First-principles data

dissociation of adsorbed PF into adsorbed F and P on Ir(111); r²SCAN+rVV10//rev-vdW-DF2 (remark: the same calculation in rev-vdW-DF2 missed its lab check); reaction barrier measured from the adsorbed reactant 1.18 eV
alpha-cristobalite SiO₂ (101) surface carrying 4.9 × 10¹⁴ single silanols/cm², band of the O-H stretch of hydrogen-bonded OH bonded to Si (the lower in wavenumber of 2 such; one mode per cell) at the reacting site after the step O-H* + SiMe2(NMe2)2 → O-SiMe2(NMe2)* + HNMe2, slab model with a cell area of 1.6 nm²; r²SCAN+rVV10 (remark: such values missed their lab check in r2SCAN+rVV10; the product may have lower forms); harmonic frequency ω 2454 1/cm; vibrational wavenumber in the harmonic approximation with hydrogen exchanged for deuterium 1811 1/cm
RhH(CO)₄* + O* → RhH(CO)₃* + CO₂* on Rh(111); r²SCAN+rVV10//rev-vdW-DF2 (remark: this method puts whole depositions too far uphill; a bond is so stretched that an adsorbate may be little more than its pieces; the slab's lower magnetic state isn't used); energy change of the surface reaction, each species adsorbed on its own -0.03 eV
Si₄₀C₄₄H₆₀ model of a-SiC:H at 42 at% H, reaction Si-CH3 + HF → Si-F + CH4 of one molecule with one Si-CH3 bond, at a representative 1.88 Å Si–C bond, with the attacked Si coordinated by 4 C, and the leaving C by 3 H and 1 Si at 106°, 108° and 120° to that bond; r²SCAN+rVV10 (remark: barely checked against measurements; the glass is a bond-switching model; probably about 0.2 eV too low, to judge by coupled cluster on molecules); transition state energy ETS (referenced to the free gas and pristine glass) 1.68 eV; barrier height from the molecule's lowest-energy configuration adjacent to the bond 2.05 eV